Simulation summary

With r2SCAN+D3(BJ)-ATM, we obtain for Ru6Al5P (space group Immm) an average DOS within approximately ±0.4 eV of the Fermi level of 0.543 states/eV per atom. With GAM, we obtain for Al_Ge^0 (site 5 of 5) in monoclinic Zr4AlGe7 (zirconium aluminum germanide) (space group C2) (48-site supercell) an average DOS within approximately ±0.4 eV of the Fermi level of 0.232 states/eV per atom. Calculations on VCrMnSi (space group F-43m) with OFR2 (remark: doubtful) yield an average DOS within approximately ±0.4 eV of the Fermi level of 0.579 states/eV per atom, a spin polarization ratio near the Fermi energy of -78.97 % and a maximum local spin moment of 1.476 μB. With DFT (r2SCAN), we obtain for Zr_Ti (8-fold site) in hexagonal Ti5NiSb3 (titanium nickel antimonide) (space group P63/mcm) (1 of 20 replaced) an average DOS within approximately ±0.4 eV of the Fermi level of 0.723 states/eV per atom. Calculations on tetragonal Pd-Sn-Bi compound Pd12Sn3Bi (space group P4/mmm) with rev-vdW-DF2 yield an average DOS within approximately ±0.4 eV of the Fermi level of 0.321 states/eV per atom. Calculations on Va_Ca^0 (site 2 of 2) in tetragonal Sr-Ca-Y-Pd compound SrCa2YPd (space group P4/mmm) (30-site supercell) with HSEsol yield an average DOS within approximately ±0.4 eV of the Fermi level of 0.755 states/eV per atom. With r2SCAN+rVV10, we obtain for Pd_Ni (site 1 of 5) in tetragonal V-Ni-Ga compound VNi14Ga (space group P4/mmm) (1 of 28 replaced) (remark: doubtful) an average DOS within approximately ±0.4 eV of the Fermi level of 1.028 states/eV per atom, a spin polarization ratio near the Fermi energy of -61.00 %, a cell spin magnetic moment of 12.3 μB and a maximum local spin moment of 0.921 μB. With DFT-PBEsol, we obtain for monoclinic Sc-Au-In-Sn compound Sc8Au6InSn (space group C2/m) an average DOS within approximately ±0.4 eV of the Fermi level of 0.876 states/eV per atom and a ΔH_mix relative to Sc4Au3In (R-3m) and Sc4Au3Sn (R-3m) of -1.182 meV/atom. Calculations on Ni_Ge in cubic Zr4Co7Ge6 (zirconium cobalt germanide) (space group Im-3m) (1 of 12 replaced) with r2SCAN+rVV10 yield an average DOS within approximately ±0.4 eV of the Fermi level of 0.481 states/eV per atom. With SOGGA11, we obtain for tetragonal Ti-Au compound TiAu8 (space group I4/mmm) an average DOS within approximately ±0.4 eV of the Fermi level of 0.685 states/eV per atom. Calculations on N_i^0 in tetragonal Pd5CdP (palladium cadmium phosphide) (space group P4/mmm) (28-site supercell) with rev-vdW-DF2 yield an average DOS within approximately ±0.4 eV of the Fermi level of 0.341 states/eV per atom. With GAM, we obtain for tetragonal Al2CoIr2NiZr2 (space group P-4m2) an average DOS within approximately ±0.4 eV of the Fermi level of 0.542 states/eV per atom, a spin polarization ratio near the Fermi energy of 23.05 % and a maximum local spin moment of 1.348 μB.